DFT results

Q: What does DFT-PBEsol give for Ni12Co3Fe in Amm2?
A: The density of electronic states g(E) within roughly 0.4 eV on either side of the Fermi level is 1.215 states/eV per atom, the spin polarisation in the vicinity of the Fermi level is -67.89 %, the largest atomic spin magnetic moment is 2.798 μ_B and the alloy formation enthalpy from the I4/mmm parent compounds CoNi3 and FeNi3 is 2.217 meV atom⁻¹.

Task: estimate the DFT-PBEsol result for an Au substitutional on Co (Au_Co) in CoHfSi in Pnma (1 of 8 replaced).
Answer: density of electronic states g(E) within roughly 0.4 eV on either side of the Fermi level 0.665 states/eV per atom

Task: estimate the N12 result for a neutral La vacancy (V_La) in AgLaCaSi3 in Fmmm (24 atoms/cell).
Answer: density of electronic states g(E) within roughly 0.4 eV on either side of the Fermi level 0.332 states/eV per atom

Q: What does HSEsol give for a Zn substitutional on Mg (Zn_Mg) in Ni2MgCa2 in C2/m (1 of 7 replaced)?
A: The density of electronic states g(E) within roughly 0.4 eV on either side of the Fermi level is 0.342 states/eV per atom.